According to RPBE//rev-vdW-DF2, the reaction Ta(NH2)(HF)F* → Ta(NH2)F* + HF* on N-terminated ε-TaN(10-11) (remark: freeing the products takes more than this barrier; a reactant or product has no intact minimum; the top lies below the separated reactants or products) has an activation barrier from the adsorbed reactant of -0.06 eV.

According to B2GP-PLYP-D3(BJ)//ωB97X-D3(BJ), the gas-phase dissociative electron attachment e⁻ + SiH3(dmae) → SiH2(dmae)⁻ + H (dmae: 2-dimethylaminoethoxo) (remark: not checked against measurements) has a thermochemical threshold energy at 0 K of 2.72 eV.

At the a collision-limit estimate on ωB97M(2)//PBE0-D3(BJ) level, the gas-phase reaction VOBr3 → VOBr2 + Br (remark: not checked against measurements) shows a log10 of an upper bound on the high-pressure rate constant in s⁻¹ (200 °C) of -15.4, a log10 of an upper bound on the high-pressure rate constant in s⁻¹ (300 °C) of -9.7 and a log10 of an upper bound on the high-pressure rate constant in s⁻¹ (400 °C) of -5.7.

According to optB88-vdW//rev-vdW-DF2, the reaction MoOF4* + Si* → MoOF3* + SiF* on Mo(110) (remark: the same calculation in rev-vdW-DF2 missed its lab check; the saddle is mainly another motion than the bond's breaking) has an activation barrier from the separately adsorbed reactants of 0.45 eV.

At the RPBE + dilute-defect thermodynamics with r2SCAN vibrations level, Al on Ni's site in Ni5Al3 [Cmmm] (site of multiplicity 2 and symmetry mmm, with the a axis shorter than b) (remark: not checked against measurements) shows a log10 of the equilibrium concentration per lattice site at 400 °C (stoichiometric crystal) of -3.8, a log10 of the equilibrium concentration per lattice site at 400 °C (0.2 at.% excess Al) of -2.7 and a log10 of the equilibrium concentration per lattice site at 400 °C (0.2 at.% excess Ni) of -4.9.

According to r2SCAN+rVV10, the reaction Ga(CH3)2* → GaCH3* + CH3* (decomposition of an adsorbed fragment; the group's CH3 moves to a surface Ga atom that is three or more bonds from its site, and its Ga atom bonds to a surface N atom that is two bonds from its site) at two bonded surface atoms (Ga-H and N-Ga(CH3)2) on otherwise adsorbate-free GaN(10-10) surface (periodic surface cell, 1.32 nm²) has a length of the new C-Ga bond in the product of 1.97 Å and a length of the new Ga-N bond in the product of 1.95 Å.

According to rev-vdW-DF2//r2SCAN+rVV10, (benzene)(1,3-cyclohexadiene)ruthenium adsorbed on amorphous SiO2 with 2.1 OSiMe3 and 2.1 OH per nm² (0.69 intact molecules per nm²) (remark: not checked against measurements; one small patch, and a learned potential made the glass; the surface is metastable, as it has a lower form) has an adsorption energy (negative if bound) of -0.68 eV.

According to LAK on r2SCAN geometries, a Ga atom (bonded to 4 O at 1.81 to 1.97 Å) in amorphous InGaZnO4 of low density (4.75 g/cm³) (defect-free, quenched sample 7) (remark: such values missed their lab check; a learned potential made the glass) has a quadrupole coupling C_Q of ⁷¹Ga of 47.9 MHz.

At the r2SCAN level, Ge (Fd-3m) with Sb on 0.463% of the Ge sites (2.0×10²⁰ cm⁻³) (periodic array of neutral dopants, at the undoped r2SCAN lattice, no spin-orbit coupling, conduction band edge taken at L) (remark: not checked against measurements) shows a band velocity relative to the undoped band's (corrected for the array's band folding, at the Fermi surface) of 1, a spectral weight kept by the unfolded band (at the Fermi surface) of 99 %, a share of the band on Sb (at the Fermi surface) of 1.0 % and a share of the band on the replaced atom before doping (at the Fermi surface) of 0.5 %.

At the LDA level, a coherent, periodic (001) multilayer of perovskite-phase SrTiO3 and SrZrO3 (1 and 1 cation planes in turn, stress-free, space group Pc, pseudocubic axes a ≤ b) (remark: the same calculation in r2SCAN+rVV10 missed its lab check; the cell is polar, so this may be a frozen ferroelectric's response; its symmetry isn't settled; omits the quantum motion that keeps real SrTiO3 non-polar) shows a soft-mode frequency along a of 16 cm-1, a soft-mode frequency along b of 16 cm-1, a soft-mode frequency along c of 87 cm-1, a soft-mode share of the ionic permittivity along a of 0.15, a soft-mode share of the ionic permittivity along b of 0.15 and a soft-mode share of the ionic permittivity along c of 0.13.

According to RPBE//rev-vdW-DF2, Co(tmeda)Cl2 adsorbed on Co/Si-terminated CoSi(100) precovered with 14.1 Si per nm² (1.56 nm² cell, tmeda: tetramethylethylenediamine) (remark: the same calculation in rev-vdW-DF2 missed its lab check on clean surfaces; the surface itself rearranges; an adsorbed state may be short-lived; it binds differently on the clean surface) has a change in adsorption energy from the clean surface (positive if weaker) of 1.10 eV.

At the B2GP-PLYP-D3(BJ)//ωB97X-D3(BJ) level, gaseous RhFCl2 (name: dichlorofluororhodium) (remark: not checked against measurements; a ground state's spin is unsure) shows an adiabatic ionization energy of 10.13 eV.

At the r2SCAN level, vacancy-trapped phosphorus in Rh [Fm-3m] (P coordinated by 12 Rh, vacancy formation energy included, P from PH3 releasing H2) (remark: not checked against measurements; it has a very soft mode at the vacancy, so its vibrations are rough) shows a solution energy (with zero-point energy) of -0.54 eV.

At the harmonic transition-state theory on rev-vdW-DF2 level, Ti(NH2)Br4* → Ti(HBr)(NH)Br3* on N/Ti-terminated TiN(100) (remark: this method missed its lab check on barriers) shows a log10 of the forward rate constant in s⁻¹ (200 °C) of 1.1, a log10 of the forward rate constant in s⁻¹ (300 °C) of 3.4, a log10 of the forward rate constant in s⁻¹ (400 °C) of 5.0 and a log10 of the backward rate constant in s⁻¹ (300 °C) of 11.7.

According to ωB97X-D3(BJ), the transition state of the gas-phase reaction Ru(C2H5)Cp(CO)2 + B(OH)(OSiH3)2 → Ru(OB(OSiH3)2)Cp(CO)2 + C2H6 (singlet path, step 1 of 2; second reactant: a molecular model of boron's hydroxyl; surface modeled: silica) has a magnitude of the imaginary frequency of 561 cm-1, a Ru-H distance (additional bond between the two reactants) of 1.92 Å, a Ru-H Mayer bond order (additional bond between the two reactants) of 0.18 and a total Hirshfeld charge on the first reactant's atoms of 0.56 e.

According to rev-vdW-DF2 on r2SCAN+rVV10 geometries, one He atom in threefold-coordinated (sp²) amorphous BN (lowest-energy site in one cell, centered 2.76 Å from the nearest atom of the pristine glass, shortest contact He–B 2.76 Å) (remark: not checked against measurements; the glass is a bond-switching model) has a solution energy (from the free gas, negative if bound) of -0.02 eV.

According to rev-vdW-DF2, Al(N(CH3)2)2 adsorbed on Al-terminated θ-CuAl2(001) precovered with 13.7 O per nm² (cell cross-section 1.46 nm^2) (remark: the surface itself rearranges; the layer rearranges into a higher form than its reference, and a lower one may exist; the layer has a lower arrangement that the search missed; may include a further rebuilding of the surface) has a net Bader charge on the adsorbate of 0.87 e, a work function change on adsorption of -0.30 eV and a highest harmonic wavenumber of the adsorbate of 3028 cm-1.

At the r2SCAN-D4//PBE0-D3(BJ) level, the gas-phase reaction SiF3(NSi2H6) → SiF3 + NSi2H6 (NSi2H6: disilylamido) (remark: not checked against measurements) shows a bond dissociation enthalpy at 298 K of 483.6 kJ/mol.

At the rev-vdW-DF2 level, CCHCHCHC on the Si/Ti-terminated C54 TiSi2(131) surface (a < b < c setting) shows a shortest bond from adsorbate C to surface Si of 1.85 Å, a shortest bond from adsorbate C to surface Ti of 2.31 Å, a longest C-C bond length within the adsorbate of 1.45 Å and a longest C-H bond length within the adsorbate of 1.10 Å.

At the ωB97M-V//ωB97X-D3(BJ) level, the gas-phase release of a singly charged oxygen cation from VO2F⁺ to form VOF (remark: not checked against measurements; unsure, as CCSD(T) disagrees; the double hybrid and the other functionals disagree) shows a dissociation energy at 0 K of 7.49 eV.

According to dielectric-dependent range-separated hybrid r2SCAN, Sn on Se's site in free-standing monolayer SnSe (puckered) (remark: an unsure charge correction; such values missed their lab check) has a transition level above valence band (+2/0) of 0.59 eV, a transition level below conduction band (+2/0) of 1.60 eV and a transition level relative to the vacuum level (+2/0) of -4.49 eV.

According to LDA, layered hexagonal phase of GaN with an yttrium cation fraction of 50%, constrained to stay flat (fully relaxed, single Ga24Y24N48 SQS) (remark: not checked against measurements) has an energy relative to the wurtzite phase of 127.2 meV per formula unit.

At the scalar-relativistic r2SCAN level, an isolated Cl⁰–Ni⁰ atom pair (unrestricted formalism, lowest electronic state obtained) shows an expectation value of S² (0.5 Å apart) of 0.75, an expectation value of S² (0.6 Å apart) of 0.75, an expectation value of S² (0.7 Å apart) of 0.76, an expectation value of S² (0.8 Å apart) of 0.76, an expectation value of S² (0.9 Å apart) of 0.76 and an expectation value of S² (1 Å apart) of 0.76.

At the r2SCAN-D4//ωB97X-D3(BJ) level, the gas-phase dissociative electron attachment e⁻ + AlCl2(OiPr) → AlCl(OiPr) + Cl⁻ (remark: not checked against measurements) shows a thermochemical threshold energy at 0 K of 1.38 eV.

At the PW6B95-D3(BJ)//ωB97X-D3(BJ) level, PtCl2(CO) + CH3CH2I → Pt(C2H5)Cl2I(CO) (gas phase, oxidative addition) (remark: the same calculation in ωB97M-V missed its lab check on activation energies; backside and radical paths weren't searched) shows an activation enthalpy at 298 K (from separated reactants, singlet path) of -3.0 kJ/mol.

According to r2SCAN+rVV10, the reaction MoO2Cl2 → MoOCl2* + O* at a full inhibitor layer of ethanol (bound by EtOH → C2H5O* + ½ H2; 5.7 per nm²), less one molecule per cell, on clean (0001) surface of ruthenium (simulation cell cross-section 1.57 nm²) (remark: the inhibitors move aside, over an unknown barrier) has a Bader charge of the reacting Mo atom at the transition state of 2.22 e and a Bader charge of the reacting O atom at the transition state of -1.03 e.

According to r2SCAN+rVV10//rev-vdW-DF2, the reaction Ir(CH2CHCH2)2(CH2CHCH)* → Ir(CH2CHCH2)2* + CH2CHCH* on Ir(111) (remark: the same calculation in rev-vdW-DF2 missed its lab check) has an activation barrier from the adsorbed reactant of 0.52 eV.

At the r2SCAN-D4/SMD//B3LYP-D4 with no outer waters level, the aqueous conversion of [Fe(CH2O2)(OH)(H2O)4]²⁺ (octahedral, sextet, ligand bound by 1 carboxyl O, protonated at carboxyl O) to [Fe(CHO2)(H2O)5]²⁺ (octahedral, sextet, ligand bound by 1 carboxyl O) (balanced by liquid water; ligand, in any protonation state: formate) (remark: not checked against measurements) shows a standard Gibbs energy change at 25 °C of -2.2 kJ/mol.

According to PBEsol on HSE06 geometries, an As dopant on an Al site in alpha-Al2O3 [R-3c] (charge -3, spin 1/2, about C1 symmetry, nucleus: As with 2 O at 1.99 to 2.01 Å, part of the defect and with the most spin) (remark: this charge is never the stable one; the sign means little, as η is near 1) has a quadrupole coupling eQVzz/h of ⁷⁵As of -413 MHz.

At the HSE06 level, Ag on Hf's site in monoclinic HfO2 [P21/c] (net spin 0 μB at charge +1 and 1 μB at charge 0) (remark: one charge is never the lowest (negative U); one vibration describes it poorly; such values missed their lab check) shows an effective phonon energy (charge +1, along the +1/0 configuration coordinate) of 79 meV, a Huang Rhys factor (charge 0, from the geometry of charge +1) of 48 and an effective phonon energy (charge 0, along the +1/0 configuration coordinate) of 28 meV.

At the PBE0-D3(BJ)//ωB97X-D3(BJ) level, gaseous Ru(O)H (name: hydridooxoruthenium) (remark: not checked against measurements; a ground state's spin is unsure) shows an adiabatic ionization energy of 9.17 eV, an adiabatic electron affinity of 1.27 eV and an anion vertical detachment energy of 1.30 eV.

At the ωB97X-D3(BJ) level, the transition state of the gas-phase protolysis MoCp(CO)2(NO) + HCOOH → Mo(HCOO)(CO)2(NO) + CpH (singlet pathway) shows a H-C distance (forming bond) of 1.35 Å and a H-C Mayer bond order (forming bond) of 0.48.